α-cristobalite SiO2(101) with 4.9 single silanols per nm², reaction La-O-H* + TiCl4 → La-O-TiCl3* + HCl (next cycle's ligand exchange; following O-H* + LaCp3 → O-La(C5H5)2* + CpH and then O-La(C5H5)2* + H2O → O-La(C5H5)(OH)* + CpH and then O-La(C5H5)(OH)* + H2O → O-La(OH)2* + CpH; the grafted La is bonded to two O and two OH of the surface), 1.63 nm² cell by r2SCAN+rVV10 (remark: the starting surface has a lower form) => product bond length r(Ti–O) for the newly formed bond 1.67 Å